Compound, Symmetry, System, Functional, Static εr, experimental value
w-BN, P63mc, -, r2SCAN meta-GGA, 6.9, "BN (phase not stated): static permittivity = 7.1 (298 K, from infrared measurement)"
trigonal MgTlBiCl₆, P312, +1.2% equibiaxial strain in (112̄0), DFT (PBEsol), 11.1, -